First-principles data

monoclinic In$_2$GaP$_2$As (0 1 0) surface [Cm, No. 8], t$_{film}$ = 6.1 Å by r2SCAN => CBM depth below vacuum 4.55 eV
Bi2Fe4O9 [Pbam], F substituting for O (site 3 of 4), 1 in 18 by r2SCAN (remark: not the ground state) => total magnetization of the cell 39 μB, maximum atom-resolved spin moment 3.994 μB
cubic Ba$_2$TiFeO$_6$ [Fm$\bar{3}$m, No. 225], Va$_\text{Fe}^{×}$, periodic cell with 40 atoms by r²SCAN+rVV10 => density of states within about 0.4 eV of the Fermi energy 0.183 states/eV per atom, spin polarisation near the Fermi level 47.22 %, total magnetization of the cell 8 μB, maximum atom-resolved spin moment 2.563 μB
Ga2AlP2Sb [Cm], (010) surface, 6.0 Å film by r2SCAN => surface energy σ 0.82 J/m²